Simulation summary

Compound	Symmetry	System	Functional	Remark	Substitution energy [eV]
GeSb2Se4	R3m	Br(Se) (next to 3 Ge), site fraction 1/16	PET-OMat-S (machine-learned potential)	doubtful: it includes the strain energy of another functional's geometry	-0.42
HfSnS4 (hafnium tin sulfide)	P3m1	Cl(S) (site 2 of 4), site fraction 1/16	DFT (PBE)	doubtful: it includes the strain energy of another functional's geometry	-0.31
intermetallic CoPtNi	P3m1	Cu(Pt), site fraction 1/9	DFT (r2SCAN)	doubtful: it includes the strain energy of another functional's geometry	0.24
Cd2GaTaP4 (cadmium gallium tantalum phosphide)	Pmm2	Si(P) (next to 2 Cd and 2 Ta), site fraction 1/16	PET-OMat-S (machine-learned potential)	-	1.94